Calculated properties

* KNaGeAs2 [Ima2]: WC cell volume per atom 28.3 Å³ per atom
* rhombohedral BiFeO3 [R3c]: mBJ highest spin magnetic moment among all atomic sites 3.993 μB [experiment: ordered moment 3.8 μB (for Fe, approximate)]
* AlSbO4 [P3_121], -3% equibiaxial strain in (0001): HSE06@PBE calculated energy band gap 4.43 eV
* In4Al2As5Sb [Cm]: r2SCAN calculated energy band gap 0.17 eV
* SnGeO4 [P2/c]: rigid-ion Morse (force field) cell volume per atom 10.5 Å³ per atom
* Ti-Co-Al compound Ti2CoAl [P4/mmm]: LDA net magnetization 0.00 Bohr magnetons per atom
* indium vanadium selenide InVSe4 [P2_1/c], spin-restricted: LDA (remark: doubtful: it includes the strain energy of another functional's geometry) total energy referenced to the ferromagnetically initialised calculation -6.43 meV per V atom
* CoZnO2 [P3m1]: PBE (remark: not the ground state) a 3.253 angstrom, c-axis length 5.310 angstrom, crystallographic density Dx 5.333 g/cm^3, mean NN distance 1.987 angstrom, shortest interatomic distance involving Co 1.984 angstrom
* InAl4P5 [R3m], -2% uniaxial strain along [0001]: PBE calculated energy band gap 1.20 eV
* LuLa4Sc3Si4 [C2/m], +0.5% uniaxial strain along [001]: PBEsol longest center-to-vertex distance in the Sc coordination polyhedron 3.065 angstrom, mean transverse strain ε_trans -0.092 %
* wurtzite BN, +3% equibiaxial strain in (0001): PBE strain energy 32.31 meV atom⁻¹, mean in-plane stress σ∥ (positive = tensile) 27.30 GPa
* lanthanum yttrium aluminum oxide La2YAlO6 [C2/m]: LDA electron band mass 1.20 mₑ